DFT results

formula, symmetry, case, functional, remark, result, experiment
(10-10) MnHfGe surface, "P-62m, no. 189", 5.7 Å thick, DFT-PBEsol, -, average nearest-neighbour interatomic distance 2.521 Å; vertical distance between the film's topmost and bottommost nuclei 4.221 Å; shortest interatomic distance 2.413 Å, -
Ti3TaSe8, "P-3m1, no. 164", "neutral vacant Se site (Va_{Se}) (site 2 of 4), 36-site supercell, all Δμ = 0 relative to the elemental phases", optB88-vdW, doubtful: it includes the strain energy of another functional's geometry, E_f 2.26 eV, -
Sb2S3, "C2/m, no. 12", -, rev-vdW-DF2, -, formation energy -0.35 eV atom⁻¹, "Sb2S3 (amorphous, orange): formation enthalpy -36 kcal/mol (298 K)"
TiHfCN, R3m, "O substituting for N, 14.3% O", DFT-r2SCAN, -, cell parameter a 3.146 Å; lattice parameter c 15.38 Å; avg. dopant–NN distance (6 neighbors) 2.294 Å; relative change in mean atomic volume 0.229 %, -
(11-20) NiCoFe surface, "P3m1, no. 156", 4.9 Å thick, DFT-PBEsol, -, surface energy per unit area 2.71 J m⁻², -
Ge, -, -, WC, -, electronic density of states near the Fermi level (within about 0.4 eV) 0.043 states/eV per atom, -
Co, -, "(10-10) film, ~11 Å thick, outermost Co replaced by Rh", DFT-PBEsol, -, electronic density of states near the Fermi level (within about 0.2 eV) 1.022 states/eV per atom; DOS spin polarization near E_F -44.33 %; highest spin moment of any atom 1.778 μ_B, -
ordered Mg0.75Cd0.25O, "P3m1, no. 156", -, SevenNet-0 (machine-learned potential), -, atomic volume 13.4 Å³ per atom, -
Ti2ZrPb3O9, "Pmm2, no. 25", "neutral Zr-on-Pb antisite (Zr_{Pb}) (site 1 of 2), calculated in a cell of 30 atoms", DFT-r2SCAN, -, mean outward relaxation of the nearest neighbours around the defect -0.104 Å; maximum host-atom displacement 0.718 Å, -
NbWS4, P-6m2, "neutral Nb-on-W antisite, 24-atom cell, from the pure elements", PBE+D3(BJ), -, E_f -0.72 eV, -
Pb3S2Se, "P-1, no. 2", "As on the S site (As_{S}) (site 3 of 3), 1 out of 12", DFT-PBEsol, doubtful, substitutional energy 1.50 eV, -
(0 0 1) FeSi-type RuGe surface, -, 7.2 Å thick, DFT-PBE, -, work function 4.70 eV, -
Sr2ZrSnO6, C2/m, -, rigid-ion Morse (force field), -, Hill shear modulus 76.16 GPa; E_VRH 196.5 GPa; largest normal-mode wavenumber at the simulation cell's Brillouin-zone center 899.2 1/cm; formation energy referenced to the Imma phases of SrSnO3 and SrZrO3 0.863 meV per atom, -
ordered Ge2.5Si1.5C, "Cm, no. 8", -, DFT-PBE, -, bulk elastic modulus 87 GPa, -
SnGe7Si4, P3m1, "P substituting for Si (next to 1 Si and 3 Sn), 25% P", WC, -, computed ε(lowest unoccupied) − ε(highest occupied) 0.000 eV, -
SnPtMgLi, "F-43m, no. 216", -, DFT-r2SCAN, -, electronic density of states near the Fermi level (within about 0.4 eV) 0.245 states/eV per atom, -